First-principles data

nearest-neighbor O_S–O_S pair on opposite sides of a free-standing 2H-MoS₂ monolayer | rev-vdW-DF2 (remark: a lower bound, as the guest's own compounds aren't counted; not checked against measurements) | formation energy when neutral (Mo-rich, with O from O2 gas): -5.53 eV | formation energy when neutral (S-rich, with O from O2 gas): -2.85 eV
P_S–V_S complex with both defects in the same S plane of free-standing monolayer 2H-WS₂ | HSE06 (remark: not checked against measurements) | formation energy when neutral (from black P and α-S): 5.12 eV
vanadium on W's site beside O on Se's site in free-standing monolayer 2H-WSe2 | HSE06 (remark: a hybrid suits the metal reservoir poorly; a lower bound, as the guest's own compounds aren't counted; not checked against measurements) | formation energy when neutral (W-rich, with V from bcc V and O from O2 gas): -2.72 eV | formation energy when neutral (Se-rich, with V from bcc V and O from O2 gas): -3.69 eV
Se-site NO substitutional in a freestanding trigonal-prismatic (2H) MoSe₂ monolayer | HSE06 (remark: the same atoms are lower as another defect; not checked against measurements) | formation energy when neutral (from N2 gas, O2 gas and solid Se): 1.58 eV